DFT results

Mn2Fe6GeAs7 (Pm), (10-1) surface, slab: large; RPBE; E_ads(H) from RPBE -0.31 eV; E_ads(S) from RPBE -0.85 eV; RPBE adsorption energy of H relative to that of S 0.54 eV
tetragonal Co3Ru3In2Al4 intermetallic (#123), (001) facet; RPBE; E_ads(H) from RPBE -0.44 eV
tetragonal CoIr6Al intermetallic (#123), (112) facet; RPBE; E_ads(H) from RPBE -0.39 eV; OH adsorption energy (RPBE) 0.21 eV; DFT-RPBE adsorption energy of atomic hydrogen minus that of OH -0.60 eV
trigonal cobalt nickel aluminum silicide CoNiAlSi2 (#156); RPBE (remark: −0.15 eV on another face); E_ads(H) from RPBE -0.36 eV
monoclinic nickel aluminum oxide NiAlO2 (#12), (10-1) facet; RPBE; E_ads(H) from RPBE -0.07 eV; OH adsorption energy (RPBE) 0.09 eV; DFT-RPBE adsorption energy of atomic hydrogen minus that of OH -0.16 eV
trigonal Rh2Ir5Sn6Po2 (#164), (0001) facet, slab: large; RPBE; E_ads(H) from RPBE 0.55 eV; E_ads(O) from RPBE 2.16 eV; RPBE adsorption energy of H relative to that of O -1.61 eV
MgCuGaSn3As6 (P-42m); RPBE (remark: −0.90 eV and −0.17 eV on other faces); E_ads(H) from RPBE 0.46 eV
triclinic Pt10As3Te17 (#2), (001) facet; RPBE; E_ads(H) from RPBE 0.06 eV
triclinic palladium rhodium telluride Pd5RhTe4 (#1), (001) facet; RPBE; E_ads(H) from RPBE 0.00 eV
monoclinic thallium copper palladium sulfide TlCu6Pd25S14 (#8), (001) facet; RPBE; E_ads(H) from RPBE -0.08 eV
monoclinic rhodium tin arsenide Rh2SnAs (#14), (010) facet; RPBE; E_ads(H) from RPBE -0.15 eV
orthorhombic CuInSeS (#24), (012) facet; RPBE; E_ads(H) from RPBE 0.17 eV